Task: estimate the MACE-MPA-0 (machine-learned potential) result for tetragonal Al4CuNiW2 in P4/mmm.
Answer: single-crystal elastic constant C11 202.8 GPa, single-crystal elastic constant C12 207.0 GPa, single-crystal elastic constant C13 131.8 GPa, single-crystal elastic constant C33 292.7 GPa and single-crystal elastic constant C44 68.81 GPa

Q: What does DFT (r2SCAN) give for the (110) surface of MgCd2ZnS2O2 in Amm2 (5.2 Å film) (remark: doubtful: it includes the strain energy of another functional's geometry)?
A: The E_surf is 0.8 J m-2.